Calculated properties

With r2SCAN+rVV10, we obtain for CdIn4As4S in R3m (at 600 K) a phononic part of the thermal conductivity of 5.6 W m-1 K-1, an isotope-pure lattice thermal conductivity (LTC) of 5.6 W m-1 K-1, a κL at 100 nm grain size of 3.0 W m-1 K-1, a phononic thermal diffusivity of 3.8 mm²/s, a heat capacity at constant volume (Cv) of 1.48 MJ/(m³ K) and a heat-capacity-weighted mean anharmonic linewidth relative to frequency (%) of 2.7.
Calculations on tetragonal BeZnSi₂As₄ in I4̄ (temperature: 600 K) with r2SCAN meta-GGA yield a phononic part of the thermal conductivity of 17 W m-1 K-1, an isotope-pure lattice thermal conductivity (LTC) of 18 W m-1 K-1, a κL at 100 nm grain size of 6.8 W m-1 K-1, a phononic thermal diffusivity of 8.8 mm²/s, a heat capacity at constant volume (Cv) of 1.97 MJ/(m³ K) and a heat-capacity-weighted mean anharmonic linewidth relative to frequency (%) of 1.1.
Calculations on rhombohedral MgRh₂IrO₆ in R3 (temperature: 600 K) with r2SCAN meta-GGA yield a phononic part of the thermal conductivity of 9.2 W m-1 K-1, an isotope-pure lattice thermal conductivity (LTC) of 9.3 W m-1 K-1, a κL at 100 nm grain size of 6.1 W m-1 K-1, a phononic thermal diffusivity of 2.6 mm²/s, a heat capacity at constant volume (Cv) of 3.60 MJ/(m³ K) and a heat-capacity-weighted mean anharmonic linewidth relative to frequency (%) of 1.6.
With r2SCAN+rVV10, we obtain for monoclinic SnGe₂As₃ in C2/m (temperature: 600 K) a κ_lat (a axis) of 2.0 W m-1 K-1, a κ_lat (b axis) of 9.6 W m-1 K-1 and a c-axis lattice thermal conductivity of 2.7 W m-1 K-1.
With r2SCAN meta-GGA, we obtain for rhombohedral Mg₃SeO₆ in R3̄ (temperature: 300 K) a κ_lat (a axis) of 12 W m-1 K-1, a κ_lat (b axis) of 12 W m-1 K-1 and a c-axis lattice thermal conductivity of 13 W m-1 K-1.
With r2SCAN+rVV10, we obtain for monoclinic ZrSeS in P2₁/m (temperature: 300 K) a phononic part of the thermal conductivity of 8.1 W m-1 K-1, an isotope-pure lattice thermal conductivity (LTC) of 8.2 W m-1 K-1, a κL at 100 nm grain size of 4.6 W m-1 K-1, a phononic thermal diffusivity of 5.1 mm²/s, a heat capacity at constant volume (Cv) of 1.57 MJ/(m³ K) and a heat-capacity-weighted mean anharmonic linewidth relative to frequency (%) of 3.6.
With r2SCAN meta-GGA, we obtain for monoclinic Ba₂LaRuO₆ in C2/m (temperature: 300 K) a κ_lat (a axis) of 1.7 W m-1 K-1, a κ_lat (b axis) of 1.5 W m-1 K-1 and a c-axis lattice thermal conductivity of 1.7 W m-1 K-1.
Calculations on VSbSe3 in Pnma (at 300 K) with r2SCAN+rVV10 yield a phononic part of the thermal conductivity of 2.7 W m-1 K-1, an isotope-pure lattice thermal conductivity (LTC) of 2.8 W m-1 K-1, a κL at 100 nm grain size of 1.9 W m-1 K-1, a phononic thermal diffusivity of 1.6 mm²/s, a heat capacity at constant volume (Cv) of 1.65 MJ/(m³ K) and a heat-capacity-weighted mean anharmonic linewidth relative to frequency (%) of 1.2.